Computed values

[DFT (r2SCAN)] Fe2CoNi3 (Cmmm, orthorhombic), (1 0 0) surface, thickness t = 5.2 Å: avg. NN distance r_NN = 2.447 Å, slab thickness d between the centres of the outermost atoms = 3.466 Å, minimum atomic pair distance r_min = 2.430 Å
[PET-OMat-S (machine-learned potential)] Nb4Si4BiSb3 (I4mm, tetragonal): bulk modulus = 125 GPa
[r2SCAN+SOC] ditantalum silicide (I4/mcm, tetragonal), (1 0 0) surface, thickness t = 15.3 Å: WF = 3.8 eV
[DFT (PBEsol)] Pt7Ni5 (P2/m, monoclinic), point defect V_Pt^0 (next to 5 Ni and 7 Pt), 24-atom host supercell, Pt-rich regime (remark: doubtful: it relaxed to a cell whose proportions differ from the given one's by over 8%): E_f = 1.5 eV
[PET-OMat-S (machine-learned potential)] Pd8Zn2As (Immm, orthorhombic), (0 0 1) surface, thickness t = 13.2 Å: surface energy = 1.2 J m-2
[hybrid DFT (HSE06)] Ca4AlSn3 (I4/mcm, tetragonal), (1 0 1) surface, thickness t = 8.0 Å: DOS within ~0.2 eV of E_F = 0.305 states/eV per atom
[SOGGA] In4Ga2AsSb5 (P3m1): computed gap between the highest occupied and lowest unoccupied levels = 0.000 eV
[DFT (r2SCAN)] ZrNb2Mo2 (Cmcm, orthorhombic), (0 0 1) surface, thickness t = 4.7 Å: WF = 4.3 eV
[rev-vdW-DF2] CdI2-type hafnium diselenide: effective mass of electrons = 0.42 mₑ
[r2SCAN+rVV10] CaSn2P2 (R-3m, rhombohedral): R at 589 nm = 42.97 %, extinction coefficient at 589 nm = 1.456, index of refraction n for 193 nm light = 0.650, extinction coefficient at 193 nm = 2.143
[hybrid DFT (HSE06)] TiTa2Nb2 (C2/m), (100) surface, 13.4 Å film (remark: doubtful: it includes the strain energy of another functional's geometry): surface energy = 2.8 J m-2
[optPBE-vdW] Ga9NAs8 (P31m, trigonal), point defect As_i^0, 36-atom supercell (remark: doubtful: the moment doesn't fit the electron count, so bands are partly filled on this k-mesh): cell spin magnetic moment = 0.876 μ_B, largest on-site spin moment = 0.257 μ_B
[r2SCAN+rVV10] NiRh2S4 (I41/amd, tetragonal): DOS within ~0.4 eV of E_F = 0.594 states/eV per atom
[MACE-MPA-0 (machine-learned potential)] Y3RhAgPdGa3 (P-6, hexagonal): average volume per atom = 20 A^3/atom
[r2SCAN+D3(BJ)] ordered In0.625Ga0.375Te0.125Se0.875 (P3m1, trigonal), point defect V_Se^0 (site 7 of 7), pure-element reservoirs, 48-atom supercell: E_f = 3.6 eV
[DFT (PBEsol)] Rb2KRhF6 (Fm-3m, cubic), (1 1 0) surface, thickness t = 6.3 Å: valence band maximum below the vacuum level = 4.2 eV